DFT results

hybrid DFT (HSE06) predicts that Re_Si in α-quartz silica (space group P3_221) (charge -1, spin 2, about C2 symmetry) (remark: the ground state is unsure) has a total net spin on oxygen atoms of 0.78 electrons, a total net spin on rhenium atoms of 3.17 electrons and a total net spin on silicon atoms of 0.05 electrons.